Calculated properties

Calculations on a Ga atom (bonded to 4 O; 3.88 Å from the defect) at an O vacancy (charge +2; the missing O was bonded to 1 Ga and 2 Zn; nearest metals Ga at 2.5 Å, Zn at 2.8 Å, Zn at 2.9 Å, In at 3.0 Å and Ga at 3.7 Å) in low-density amorphous InGaZnO4 (4.75 g/cm³) with LAK on r2SCAN geometries (remark: such values missed their lab check; a learned potential made the glass; the sign means little, as η is near 1) yield a quadrupole interaction constant C_Q of the ⁷¹Ga nucleus of -9.3 MHz.
Calculations on Al(CH3CH(CH2)CH3)3Cl* → Al(CH3CH(CH2)CH3)2Cl* + CH3CH(CH2)CH3* on the Al/Sc-terminated Al3Sc(111) surface with RPBE//rev-vdW-DF2 (remark: this method puts whole depositions too far uphill) yield a ΔEr (each adsorbed species calculated separately) of -0.52 eV.
With r2SCAN on r2SCAN+rVV10 geometries, we obtain for the reaction Si-O + NH3 → Si-NH2 + H-O of one molecule with one Si-O bond in organosilicate glass (SiCOH) with one methyl group to three Si (modelled as Si30C10O55H30) (lowest found in a search over such bonds) (remark: barely checked against measurements; the glass is a bond-switching model; probably about 0.2 eV too low, to judge by coupled cluster on molecules) an energy of the activated complex relative to the free gas and the bare glass of 0.77 eV.
Calculations on the gas-phase dissociation Hf(NH2)(NMe2)2⁺ → Hf(NMe2)2 + NH2⁺ with ωB97M-V//ωB97X-D3(BJ) (remark: not checked against measurements) yield a fragmentation energy at 0 K of 9.91 eV.
With ωB97M-V//r2SCAN+rVV10, we obtain for the etch step (*O)SiF3 + CF2(g) → SiF3-CF2-*O (CF2 inserting into the Si-O back bond; once the site has reacted with 1 HF) on hydroxylated (0001) surface of α-quartz SiO2 with 9.7 geminal silanol groups nm⁻² (1.44 nm² slab cell) (remark: r2SCAN+rVV10 missed its lab check on barriers; a higher saddle may lie on the way) an energy barrier from the adsorbed state of 1.61 eV, an ETS − E_separated reactants of 1.26 eV and a reverse activation energy of 1.72 eV.
Calculations on an Ir interstitial defect in β-silicon nitride (spin-polarized, total moment 1 μB at charge state -2 and 0 μB at charge state -3, not the lowest-energy structure but a metastable one at charge state -2) with DD-r2SCAN (remark: one charge is never the lowest (negative U); such values missed their lab check) yield a full width at half maximum of the emission band at 0 K for electron capture at charge -2 of 0.55 eV and a FWHM at 0 K of the luminescence from hole capture by a centre of charge -3 of 0.50 eV.
With r2SCAN+rVV10//rev-vdW-DF2, we obtain for Pt–acac bond cleavage in Pt(acac)2 adsorbed on Pt(111) yielding surface-bound Pt(acac) and acac fragments (acac: acetylacetonate) (remark: this method puts whole depositions too far uphill) a ΔEr (each adsorbed species calculated separately) of 0.54 eV.
Calculations on C2H6 on Mo(321) with detailed balance with unit sticking on optB88-vdW//rev-vdW-DF2 (remark: the same calculation in rev-vdW-DF2 missed its lab check on binding energies) yield a desorption rate constant at 200 °C, log10(k/s⁻¹) of 10.8, a desorption rate constant at 300 °C, log10(k/s⁻¹) of 11.4 and a desorption rate constant at 400 °C, log10(k/s⁻¹) of 11.8.
With HSE06, we obtain for a Fe interstitial defect in monoclinic hafnia (net charge: +3, number of unpaired electrons: 3) a Fe–O distance to the 2 nearest O neighbors of 1.81 Å, a radial force constant kr between Fe and each of its 2 nearest O neighbours of 13.5 eV/Å², an interatomic distance r(Fe–O) to the 3rd through 4th closest O atoms of 1.85 Å, a Fe–O stretching force constant for the 3rd to 4th nearest O atoms of 12.7 eV/Å², a Fe–Hf distance to the 2 nearest Hf neighbors of 2.57 Å and a radial force constant kr between Fe and each of its 2 nearest Hf neighbours of 9.2 eV/Å².
Calculations on an O atom (bonded to 2 In and 2 Zn; 3.69 Å from the defect) at interstitial H (charge -1; as a hydroxyl; nearest metals Zn at 2.4 Å, Zn at 2.5 Å, Zn at 2.6 Å, Zn at 2.6 Å and Zn at 2.7 Å) in a-InZnO (In:Zn = 1:3) with LAK on r2SCAN geometries (remark: such values missed their lab check; a learned potential made the glass; it may ionize in a larger cell; metals trap two of the electrons, and in HSE06 such forms are almost never as stable as charge +1; the sign means little, as η is near 1) yield a ¹⁷O C_Q of 1.50 MHz.
Calculations on a freestanding ZnO thin film with (11-20) orientation and 10 cation layers derived from the wurtzite structure (P63mc) (double-sided H2O adsorption, 2 per side per 29 Å² cell) with r2SCAN+rVV10 (remark: not checked against measurements; sensitive to the arrangement of H) yield an out-of-plane distance between metal-ion layers 7 and 8, numbered from the termination with the higher vacuum level of 1.626 Å, an out-of-plane distance between metal-ion layers 8 and 9, numbered from the termination with the higher vacuum level of 1.593 Å and an out-of-plane distance between metal-ion layers 9 and 10, numbered from the termination with the higher vacuum level of 1.678 Å.
Calculations on the gas-phase dissociative electron attachment e⁻ + SiCpF → SiF⁻ + Cp with CCSD(T)//ωB97X-D3(BJ) (remark: not checked against measurements) yield a thermochemical threshold at 0 K of 2.44 eV.